Simulation summary

crystal & symmetry & system & functional & remark & Q (V_Ni mechanism, equilibrium, Ni-rich, from the most stable site) [eV] & Ni-rich equilibrium activation enthalpy of diffusion via V_Al, with its most stable site as the zero of energy [eV] & Al-rich equilibrium activation enthalpy of diffusion via V_Ni, with its most stable site as the zero of energy [eV] & Q (V_Al mechanism, equilibrium, Al-rich, from the most stable site) [eV] \\
\hline
NiAl & Pm-3m & Ti dissolved, rich limits from the elemental reference phases or the onset of spontaneous vacancy formation, neglecting secondary compound phases & PBEsol on r2SCAN geometries & the same calculation in r2SCAN missed its lab check; this route is in doubt & 6.55 & 2.75 & 3.20 & 3.86 \\